Calculated properties

Calculations on Te₃As₄ (R3̄m) (ε_biax = +1.2% in the (0001) plane) with r2SCAN+D3(BJ) yield an out-of-plane strain normal to (0001) of -1.613 %.

Calculations on InAlSbAs (P3m1) with hybrid DFT (HSE06) yield a theoretical direct band gap of 0.646 eV.

With SevenNet-0 (machine-learned potential), we obtain for Zn₄GeSTe₄ (I4mm) (remark: doubtful: it relaxed to a cell whose proportions differ from the given one's by over 8%) a cell volume per atom of 25.0 A^3/atom.

Calculations on PbHgSe₂ (P4/mmm) (lattice fixed to that of PbHgTe₂) with DFT (r2SCAN) yield a theoretical band gap of 0.00 eV.

Calculations on In₃As₂Sb (Immm) with r2SCAN+SOC yield a cell volume per atom of 24.7 A^3/atom.

With DFT (r2SCAN), we obtain for HfTe (P6₃/mmc) a cell volume per atom of 23.3 A^3/atom.

With MACE-MPA-0 (machine-learned potential), we obtain for Ca2TeSe2 (I4/mmm) an E_form of -1.47 eV/atom.

Calculations on Sc₃YSe₃S₃ (R3) with MACE-MPA-0 (machine-learned potential) yield a single-crystal elastic constant C44 of 33.96 GPa, a Poisson's ratio νH in the Hill approximation of 0.309, a longitudinal wave speed cL in a polycrystal of 5.188 km/s, a S-wave velocity of the polycrystalline material of 2.727 km/s and a ΘD (elastic) of 315.3 K.

Calculations on Ga₃AlN₂Sb₂ (Pm) with DFT-LDA yield a DOS within ~0.2 eV of EF of 0.162 states/eV per atom.

Calculations on Ti₂ZnN (P6₃/mmc) (ε_biax = +2% in the (0001) plane) with BEEF-vdW yield a cell volume per atom of 13.7 A^3/atom.

Calculations on CaPb2Br6 (R-3m) with hybrid DFT (HSE06) yield a theoretical direct band gap of 3.522 eV.

Calculations on an ultrathin sheet of SnSeTe with SCAN (remark: doubtful: it includes the strain energy of another functional's geometry) yield an E_form of -0.14 eV/atom.